Compound	Symmetry	Case	Theory	Result
monoclinic Cu3Fe2Co	Pm, no. 6	at 6 gigapascals	mTASK	density of states within about 0.2 eV of the Fermi level 0.507 states/eV per atom; spin polarisation near the Fermi level -48.60 %; largest spin moment on one atom 2.882 μB
orthorhombic TiRu3Al5	Imm2, no. 44	at 5 gigapascals	r2SCAN meta-GGA	density of states within about 0.2 eV of the Fermi level 0.389 states/eV per atom
rhombohedral Ti3NbB4	R-3m, no. 166	-	r2SCAN meta-GGA	density of states within about 0.2 eV of the Fermi level 0.472 states/eV per atom
Pt5NiGe3	Amm2	-	vdW-DF2	density of states within about 0.2 eV of the Fermi level 0.281 states/eV per atom